Calculated properties

Ca4N2S (Cmcm) by r2SCAN + SOC -> valence-band spin splitting Δ$_{v}$ 0.00 meV, linear spin-splitting coefficient for holes 0.00 eV Å, spin splitting of the conduction band 0.00 meV, conduction-band spin-splitting coefficient α 0.00 eV Å
BaRh2Si9 (C2/c) by r2SCAN + SOC -> valence-band spin splitting Δ$_{v}$ 0.00 meV, linear spin-splitting coefficient for holes 0.00 eV Å, spin splitting of the conduction band 0.00 meV, conduction-band spin-splitting coefficient α 0.00 eV Å
TlInGa$_{2}$I$_{4}$ (P2/m) by r2SCAN + SOC -> valence-band spin splitting Δ$_{v}$ 0.00 meV, linear spin-splitting coefficient for holes 0.00 eV Å, spin splitting of the conduction band 0.00 meV, conduction-band spin-splitting coefficient α 0.00 eV Å
Cs$_{2}$LiAgCl$_{4}$ (P4mm) by r2SCAN + SOC -> valence-band spin splitting Δ$_{v}$ 4 meV, linear spin-splitting coefficient for holes 0.12 eV Å, spin splitting of the conduction band 0.00 meV
AgSbBr$_{4}$ (C2/c) by r2SCAN + SOC -> valence-band spin splitting Δ$_{v}$ 0.00 meV, linear spin-splitting coefficient for holes 0.00 eV Å, spin splitting of the conduction band 0.00 meV, conduction-band spin-splitting coefficient α 0.00 eV Å
Cs$_{3}$SbBr$_{2}$F$_{6}$ (C2/m) by r2SCAN + SOC -> valence-band spin splitting Δ$_{v}$ 0.00 meV, linear spin-splitting coefficient for holes 0.00 eV Å, spin splitting of the conduction band 0.00 meV, conduction-band spin-splitting coefficient α 0.00 eV Å
Na$_{4}$SeO$_{5}$ (I4) by r2SCAN + SOC -> valence-band spin splitting Δ$_{v}$ 0.00 meV, spin splitting of the conduction band 0.00 meV
C$_{7}$H$_{6}$Cl$_{2}$N$_{2}$S (P$\bar{1}$) by r2SCAN + SOC -> valence-band spin splitting Δ$_{v}$ 0.00 meV, linear spin-splitting coefficient for holes 0.00 eV Å, spin splitting of the conduction band 0.00 meV, conduction-band spin-splitting coefficient α 0.00 eV Å
BaTiF6 (R-3m) by r2SCAN + SOC -> valence-band spin splitting Δ$_{v}$ 0.00 meV, linear spin-splitting coefficient for holes 0.00 eV Å, spin splitting of the conduction band 0.00 meV, conduction-band spin-splitting coefficient α 0.00 eV Å
CsCuH2F8 (C2/m) by r2SCAN + SOC -> valence-band spin splitting Δ$_{v}$ 0.00 meV, linear spin-splitting coefficient for holes 0.00 eV Å, spin splitting of the conduction band 0.00 meV, conduction-band spin-splitting coefficient α 0.00 eV Å
Pb$_{2}$As$_{2}$O$_{7}$ (C2/m) by r2SCAN + SOC -> valence-band spin splitting Δ$_{v}$ 0.00 meV, linear spin-splitting coefficient for holes 0.00 eV Å, spin splitting of the conduction band 0.00 meV, conduction-band spin-splitting coefficient α 0.00 eV Å
GeO2 (C2) by r2SCAN + SOC -> valence-band spin splitting Δ$_{v}$ 0.00 meV, spin splitting of the conduction band 0.00 meV
InAlN2 (I-42d) by r2SCAN + SOC -> valence-band spin splitting Δ$_{v}$ 0.00 meV, spin splitting of the conduction band 0.00 meV
C14H10O2 (P-1) by r2SCAN + SOC -> valence-band spin splitting Δ$_{v}$ 0.00 meV, linear spin-splitting coefficient for holes 0.00 eV Å, spin splitting of the conduction band 0.00 meV, conduction-band spin-splitting coefficient α 0.00 eV Å
RbCd$_{3}$Cl$_{7}$ (C2/m) by r2SCAN + SOC -> valence-band spin splitting Δ$_{v}$ 0.00 meV, linear spin-splitting coefficient for holes 0.00 eV Å, spin splitting of the conduction band 0.00 meV, conduction-band spin-splitting coefficient α 0.00 eV Å
InGaTeO$_{6}$ (P$\bar{3}$1c) by r2SCAN + SOC -> valence-band spin splitting Δ$_{v}$ 0.00 meV, linear spin-splitting coefficient for holes 0.00 eV Å, spin splitting of the conduction band 0.00 meV, conduction-band spin-splitting coefficient α 0.00 eV Å
garnet-type Sr$_{3}$Sc$_{2}$Ge$_{3}$O$_{12}$ by r2SCAN + SOC -> valence-band spin splitting Δ$_{v}$ 0.00 meV, linear spin-splitting coefficient for holes 0.00 eV Å, spin splitting of the conduction band 0.00 meV, conduction-band spin-splitting coefficient α 0.00 eV Å
Cs2LiAgSe2 (Ibam) by r2SCAN + SOC -> valence-band spin splitting Δ$_{v}$ 0.00 meV, linear spin-splitting coefficient for holes 0.00 eV Å, spin splitting of the conduction band 0.00 meV, conduction-band spin-splitting coefficient α 0.00 eV Å
luneburgite Mg$_{3}$[BPO$_{4}$(OH)$_{3}$]$_{2}$·6H$_{2}$O by r2SCAN + SOC -> valence-band spin splitting Δ$_{v}$ 0.00 meV, linear spin-splitting coefficient for holes 0.00 eV Å, spin splitting of the conduction band 0.00 meV, conduction-band spin-splitting coefficient α 0.00 eV Å
C$_{2}$H$_{8}$Cl$_{5}$Hg$_{2}$N (P2$_{1}$/c) by r2SCAN + SOC -> valence-band spin splitting Δ$_{v}$ 0.00 meV, linear spin-splitting coefficient for holes 0.00 eV Å, spin splitting of the conduction band 0.00 meV, conduction-band spin-splitting coefficient α 0.00 eV Å
TlAgSeCl$_{6}$ (P312) by r2SCAN + SOC -> valence-band spin splitting Δ$_{v}$ 7 meV, spin splitting of the conduction band 13 meV, conduction-band spin-splitting coefficient α 0.14 eV Å
CsCdHSe$_{2}$ (Cmme) by r2SCAN + SOC -> valence-band spin splitting Δ$_{v}$ 0.00 meV, linear spin-splitting coefficient for holes 0.00 eV Å, spin splitting of the conduction band 0.00 meV, conduction-band spin-splitting coefficient α 0.00 eV Å
Rb$_{2}$PtBr$_{4}$ (I4/mmm) by r2SCAN + SOC -> valence-band spin splitting Δ$_{v}$ 0.00 meV, linear spin-splitting coefficient for holes 0.00 eV Å, spin splitting of the conduction band 0.00 meV, conduction-band spin-splitting coefficient α 0.00 eV Å
K2TlRhCl6 (R-3) by r2SCAN + SOC -> valence-band spin splitting Δ$_{v}$ 0.00 meV, linear spin-splitting coefficient for holes 0.00 eV Å, spin splitting of the conduction band 0.00 meV, conduction-band spin-splitting coefficient α 0.00 eV Å